Q: What does PBEsol with the coupling to phonons give for Li2Ir (P6/mmm)?
A: The Sommerfeld coefficient is 1.90 mJ/(mol K²).

Task: estimate the PBEsol with the coupling to phonons result for YTh3C3O (Pm-3m).
Answer: Sommerfeld coefficient 14.75 mJ/(mol K²)